compound; space group; case; method; remark; result
monoclinic Ga2O3; -; Hf_Ga–Zn_Ga complex, charge +1, spin 1/2, on the Ga site with 4 O at a mean 1.84 Å and the Ga site with 6 O at a mean 2.00 Å, about C1 symmetry, nucleus: Ga with 4 O at 1.83 to 1.88 Å, 3.26 Å from the atom with the most spin; PBEsol on HSE06 geometries; -; "⁶⁹Ga quadrupolar coupling constant CQ 19.7 MHz; spin density integrated over the atom's Voronoi cell -0.001 electrons"
α-GaN; -; Fe_Ga–Ge_Ga complex, total magnetic moment 5 μB for q = +1 and 4 μB for q = 0; DD-r²SCAN; such values missed their lab check; "vertical photoluminescence energy for electron capture at charge +1 0.60 eV; vertical optical ionization energy, electron to the conduction band, initial charge state 0 1.71 eV; Eem for hole capture at q = 0 (vertical, if radiative) 1.98 eV; Franck-Condon photoionization energy for hole release from charge +1 3.09 eV"
amorphous In-Ga-Zn-O (In:Ga:Zn = 2:3:1); -; "Ga atom (bonded to 4 O; 3.14 Å from the defect) at an O vacancy holding one H (charge +1; as H on metal; the missing O was bonded to 3 In; nearest metals In at 2.0 Å, In at 2.1 Å, In at 2.4 Å, Ga at 3.1 Å and Zn at 3.3 Å)"; r²SCAN; "not checked against measurements; a learned potential made the glass; without the cell's charged background, about 0.2 eV higher per unit of positive charge; with the core hole its sign may differ"; "initial-state contribution to the Ga 1s binding energy shift from the average over Ga atoms in the defect-free film -0.65 eV; initial-state ΔBE(Ga 1s) vs. the same atom without the defect 0.02 eV"
rearranged form of amorphous SiO2 with OH, then modified (added HCl: 0.7 per nm²); -; recoil ejection of H from the surface, kick along the outward normal to the H atom and not to its ligands, which has 1 H-Cl bond to the surface or its ligands and lies 0.71 Å below the highest atom, 1.45 nm² cell at 0 K; r²SCAN molecular dynamics; "not checked against measurements; a learned potential made the glass; from the kinematics of one elastic head-on hit from behind, so not a sputtering threshold"; "minimum He ion energy needed to transfer the threshold recoil energy 9.23 eV; minimum Ne ion energy needed to transfer the threshold recoil energy 32.7 eV; minimum Ar ion energy needed to transfer the threshold recoil energy 61.8 eV; minimum Kr ion energy needed to transfer the threshold recoil energy 126 eV; minimum Xe ion energy needed to transfer the threshold recoil energy 196 eV; lowest primary electron energy able to impart the threshold recoil 2.72 keV"
slab model of the orthorhombic Pca21 Hf0.5Zr0.5O2 (011) surface (free-standing, 8 cation layers); -; polar along c, Hf and Zr ordered in alternate layers, after adsorption of 1 HCl on each face of the 37 Å² cell; one-shot HSE06 on r²SCAN+rVV10 orbitals and geometries; "not checked against measurements; the bare film is only metastable; it may have no barrier to the lower form; sensitive to the arrangement of H; only metastable"; Δ(E_vac − E_VBM) relative to the bare film (bulk VBM, mean of the two faces) 2.05 eV
InP; #186; B4 structure, fully relaxed (pure) shear in the (10-10)[-12-10] system; GGA-PBEsol; the same calculation in r2SCAN missed its lab check; ideal shear strength τ_max (first peak of true stress vs. strain) 5.10 GPa
NH3/Ru(0001) precovered with hfac at a density of 1.3 nm⁻²; -; 1.59 nm² cell, hfac: hexafluoroacetylacetonate; rev-vdW-DF2; -; "nearest-neighbour N_ads–Ru_surf distance 2.17 Å; longest N-H bond length in the adsorbate 1.03 Å"
Ge at the Cu(111)/TiN(111) coincidence interface with Ti-terminated TiN; -; areal solute density 1/0.66 nm⁻², commensurate 4:3 surface cells, θ = 30°, ε(TiN) = -2.4%, -2.4%; RPBE; "not checked against measurements; an idealized interface, with no sites tried inside the TiN"; impurity segregation energy from substitutional solution in bulk copper, energetically most favourable site (negative if bound) -0.51 eV
amorphous In-Ga-Zn-O (In:Ga:Zn = 10:1:1); -; "O atom (bonded to 3 In; 3.09 Å from the defect) at an O vacancy with one H 2.6 Å away (charge -1; as H on metal; the missing O was bonded to 3 In; the metals nearest to the vacant site are In at 1.9 Å, In at 2.2 Å, In at 2.3 Å, In at 2.9 Å and Zn at 3.2 Å)"; HSE06 on r²SCAN geometries; "such values missed their lab check; a learned potential made the glass; it may ionize in a larger cell; metals trap two of the electrons, and in HSE06 such forms are almost never as stable as charge +1"; ¹⁷O quadrupole coupling constant (C_Q) 2.39 MHz
HCO adsorbate on Mo(110) precovered with ethylcyclopentadienyl at an areal density of 2.3 nm⁻²; -; in-plane cell area 1.75 nm²; r²SCAN+rVV10//rev-vdW-DF2; the same calculation in rev-vdW-DF2 missed its lab check on clean surfaces; formation energy relative to CH4(g), H2O(g) and H2(g) 0.45 eV
solid Pt(C8H8NO)2 (C8H8NO has SMILES CC([O-])=Cc1ccccn1); -; molecular crystal, P21/c symmetry, primitive-cell Z = 2, hypothetical structure with the Pd analogue as template; rev-vdW-DF2; this method missed its lab check on differences between like compounds; zero-point energy contribution to the sublimation enthalpy -3.0 kJ/mol
amorphous In-Ga-Zn-O (In:Ga:Zn = 1:4:1); -; "Ga atom (bonded to 4 O; 3.96 Å from the defect) at an O vacancy (charge 0; the missing O was bonded to 3 In and 1 Ga; nearest metals Ga at 1.6 Å, In at 1.8 Å, In at 2.6 Å, In at 2.7 Å and Ga at 3.2 Å)"; r²SCAN; "not checked against measurements; a learned potential made the glass; with the core hole its sign may differ"; "initial-state contribution to the Ga 1s binding energy shift from the average over Ga atoms in the defect-free film 0.05 eV; initial-state ΔBE(Ga 1s) vs. the same atom without the defect -0.09 eV"